Calculated properties

Tantalum incorporated on the titanium sublattice (Ta(Ti)) (14-fold site) in orthorhombic Mn4NbTi3 (Pmmm, #47) (substituted fraction x = 1/12) was studied in GGA-PBEsol, where its substitution energy equals -0.05 eV.